- MgScTa2N4 (P2/m): r2SCAN L* value 79, redness (a*) 1, b* 27, CIELAB chroma 27